First-principles data

Task: estimate the DFT (PBE) result for F incorporated on the O sublattice (next to 5 Mg and 1 Zn) in Mg5ZnO6 (C2/m) (1 in 12).
Answer: lattice constant a 15.86 Å, lattice constant b 3.051 Å, lattice constant c 5.282 Å, mean distance from the doped site to its 6 nearest neighbours 2.253 Å and change in volume per atom 3.814 %

Q: What does DFT (PBE) give for TiGeSi (C2/c)?
A: The lattice constant a is 4.934 Å, the lattice constant b is 8.468 Å, the lattice constant c is 4.996 Å, the density is 5.429 g/cm³, the mean distance to the nearest neighbour is 2.589 Å and the β of the conventional cell is 119.4 °.

Q: What does DFT (LDA) give for In incorporated on the Zn sublattice in Mg2ZnO3 (P2/m) (25% In)?
A: The lattice constant a is 5.214 Å, the lattice constant b is 3.009 Å, the lattice constant c is 7.378 Å, the mean distance from the doped site to its 6 nearest neighbours is 2.211 Å and the change in volume per atom is 5.375 %.

Task: estimate the DFT (r2SCAN) result for Ag incorporated on the Zn sublattice (3-fold site) in ordered ZnSn0.5Si0.5O3 (R3) (1 in 8).
Answer: lattice constant a 5.087 Å, lattice constant c 13.87 Å, mean distance from the doped site to its 3 nearest neighbours 2.152 Å and change in volume per atom 2.262 %

Task: estimate the DFT (PBE) result for Al incorporated on the Ge sublattice in vacancy-ordered double perovskite caesium hexachlorogermanate (1 in 4).
Answer: lattice constant a 10.57 Å, mean distance from the doped site to its 6 nearest neighbours 2.337 Å and change in volume per atom -0.214 %

Task: estimate the DFT (PBEsol) result for N incorporated on the O sublattice (next to 2 Ir and 1 Ru) in RuIrO4 (Cmmm) (under -1.5% of biaxial strain in the (100) plane ({110} on the underlying tetragonal axes), 1 in 16).
Answer: lattice constant a 6.232 Å, lattice constant b 6.383 Å, lattice constant c 3.087 Å, mean distance from the doped site to its 3 nearest neighbours 1.908 Å and change in volume per atom 0.090 %

Task: estimate the rev-vdW-DF2 result for Sb incorporated on the Pb sublattice in TiPbS2Se2 (P3m1) (1 in 4).
Answer: lattice constant a 3.679 Å, lattice constant c 11.89 Å, mean distance from the doped site to its 6 nearest neighbours 2.628 Å and change in volume per atom -0.113 %

Q: What does DFT (PBEsol) give for ScGeSbTe4 (F222)?
A: The lattice constant a is 8.378 Å, the lattice constant b is 8.392 Å, the lattice constant c is 11.72 Å, the density is 6.043 g/cm³, the mean distance to the nearest neighbour is 2.923 Å and the mean distance from Ge to its 6 nearest neighbours is 2.975 Å.